## TiFe₂O₅ in Cmc2₁, orthorhombic
r²SCAN+U results
hole mass (along b): 2.2 m_e
hole mass (along a): 3.3 m_e
hole mass (along c): 5.5 m_e

## CaMg14FeO16 in Pmmm
HSE results
calculated band gap: 3.36 eV